First-principles data

Crystal	Space group	Case	Functional	Remark	Result
Hf2IrAl8	P4/mmm	neutral O interstitial, 33-atom cell	GGA-PBEsol	-	density of states N(E) averaged over approximately E_F ± 0.4 eV 0.357 states/eV per atom
CoCuAl2	Fm-3m, no. 225	(110) face, slab thickness = 6.1 Å	EAM (force field)	-	γ_surf 1.3 J/m2
Ta2Ge	I4/mcm, no. 140	neutral N_i center, supercell of 24 atoms, under tantalum-rich conditions	OFR2	doubtful: it includes the strain energy of another functional's geometry	formation enthalpy -0.8 eV
Hf5C4N	C2/m, no. 12	(100) face, slab thickness = 9.4 Å	r²SCAN	-	γ_surf 4.3 J/m2
Co2CuAg3Al4	Amm2, no. 38	-	r²SCAN	-	magnetic moment 0.4 μB per atom
Hf2SnGeO8	P2/m, no. 10	-	r²SCAN	-	a-axis length 4.714 Å; lattice parameter b 3.135 Å; unit-cell edge length c 9.465 Å
Sr5Zn2	C2/c	-	GGA-PBEsol	-	E_form -0.1 eV atom⁻¹
TiCo2P2	P-3m1, no. 164	(11-20) face, slab thickness = 3.6 Å	LDA	doubtful: it includes the strain energy of another functional's geometry	γ_surf 2.5 J/m2
YNiGe2	Cmcm, no. 63	(001) face, slab thickness = 6.2 Å	r²SCAN	-	density of states N(E) averaged over approximately E_F ± 0.2 eV 0.754 states/eV per atom
InAl2B2As5	Cm, no. 8	-	HSE	-	E_form -0.2 eV atom⁻¹
Sn2HgBi2	P-1, no. 2	(100) face, slab thickness = 8.8 Å	GGA-PBEsol	-	average nearest-neighbor distance ⟨d_NN⟩ 3.073 Å; slab thickness between the outermost nuclei 7.581 Å; minimum atomic pair distance r_min 3.027 Å
Sc2Pt9Ni	P4/mmm, no. 123	Ta_Sc center, 1/4 substitution	GGA-PBEsol	doubtful	net magnetic moment of the simulation cell (spin only) 2.536 μ_B; maximum atom-resolved spin moment 0.722 μ_B
NbPo2H	R3m, no. 160	2D sheet, 3L	PET-MAD-S 1.6+D3(BJ) (machine-learned potential)	-	cleaving energy 0.3 J/m2
LaFeGe3	I4mm, no. 107	(100) face, slab thickness = 8.6 Å	r²SCAN	doubtful: the cells may be in different spin or electronic states, so their differences needn't come from the stated change	density of states N(E) averaged over approximately E_F ± 0.2 eV 0.418 states/eV per atom
Hf3Zn2In	P4/mmm	-	HSE	-	density of states N(E) averaged over approximately E_F ± 0.4 eV 0.630 states/eV per atom
PdIn2	Fddd, no. 70	(100) face, slab thickness = 8.2 Å	GGA-PBEsol	-	density of states N(E) averaged over approximately E_F ± 0.2 eV 0.410 states/eV per atom